With PBE+D3(BJ), we obtain for a sheet of Hf2ZrTiS8 (C2/m) (2 layers) a calculated band-gap energy of 0.57 eV.
Measurements on bulk CdGeP2 (chalcopyrite, I-42d) find a band gap of 1.72 eV. With revPBE, we obtain for a (110)-oriented chalcopyrite cadmium germanium phosphide surface (#122) (8.1 Å slab) a calculated band-gap energy of 0.90 eV.